Computed values

| Compound | Symmetry | Method | Remark | ΔEf [eV atom⁻¹] |
|---|---|---|---|---|
| Ni5PtCo2 | I4/mmm, #139 | r2SCAN meta-GGA | - | -0.03 |
| Ag2HgGeS2Se2 | Fmm2, #42 | HSE06 hybrid DFT | doubtful: it includes the strain energy of another functional's geometry | -0.29 |